RPBE//r²SCAN+rVV10 run on Ir(111) slab with an adatom, reaction Ir(hfac)2* + Hhfac(g) → Ir(hfac)3* + 0.5 H2(g) at the added Ir atom (originally bonded to 3 Ir), 1.59 nm² supercell (remark: not checked against measurements) finished: reaction energy of ligand uptake = 1.21 eV
ωB97M-V//r²SCAN+rVV10 run on La2O3(0001) (hexagonal, bare surface), reaction La* + HCOOH(g) → La(HCOO)* + H* (on O) at a top La atom (originally bonded to 6 O), 1.20 nm² supercell (remark: not checked against measurements) finished: reaction energy of ligand uptake = -1.97 eV
HSE06-D3(BJ)//r²SCAN+rVV10 run on glassy HfF4, reaction HfCl* + F* + SiCl4(g) → HfCl2* + SiFCl3(g) at a top Hf atom (originally bonded to 6 F), 1.39 nm² supercell (remark: not checked against measurements; one site of one small amorphous model) finished: reaction energy of ligand uptake = -0.29 eV
RPBE//r²SCAN+rVV10 run on amorphous HfO2 film surface carrying 6.7 fluorine atoms per nm², reaction HfH3* + F* + SiH4(g) → HfH4* + SiH3F(g) at a top Hf atom (originally bonded to 5 F and 1 O), 1.19 nm² supercell (remark: not checked against measurements; one patch of a glass that a learned potential made; the surface is metastable, as it has a lower form) finished: reaction energy of ligand uptake = 0.61 eV
HSE06-D3(BJ)//r²SCAN+rVV10 run on (01-12) InF3 surface, reaction InI* + F* + SiI4(g) → InI2* + SiFI3(g) at a top In atom (originally bonded to 6 F), 1.17 nm² supercell (remark: not checked against measurements; a state may be metastable) finished: reaction energy of ligand uptake = -0.58 eV
RPBE//r²SCAN+rVV10 run on β-ZrF4 (-111) surface, reaction Zr(acac)2* + F* + Sn(acac)2(g) → Zr(acac)3* + SnF(acac)(g) at a top Zr atom (originally bonded to 6 F), 1.80 nm² supercell (remark: not checked against measurements) finished: reaction energy of ligand uptake = 0.48 eV
ωB97M-V//r²SCAN+rVV10 run on F-covered bixbyite In2O3(111) with 3.4 F atoms per nm², reaction In(CH3)2* + F* + Al(CH3)3(g) → In(CH3)3* + AlF(CH3)2(g) at a top In atom (originally bonded to 3 O and 3 F), 1.78 nm² supercell (remark: not checked against measurements; a state may be metastable) finished: reaction energy of ligand uptake = 0.24 eV
rev-vdW-DF2//r²SCAN+rVV10 run on CoCl2(10-14) with one added CoCl2 unit, reaction Co* + pyridine(g) → Co(py)* (py = pyridine) at the added Co atom (originally bonded to 4 Cl), 1.49 nm² cell (remark: not checked against measurements) finished: reaction energy of ligand uptake = -1.93 eV